cubic Ga₇AlAs₈ [F4̄3m], P at an interstitial site, ordered alloy by HSE06 → distance from the P atom to its nearest neighbour, Ga (charge +1) 2.23 Å, distance from the P atom to its nearest neighbour, As (charge 0) 2.28 Å, distance from the P atom to its nearest neighbour, Ga (charge -1) 2.25 Å